{"formula": "Ni2PtFe3", "sg": "No. 123", "case": "(110) slab, 5.5 Å film", "xc": "HSE", "calculated band gap [eV]": 0.0}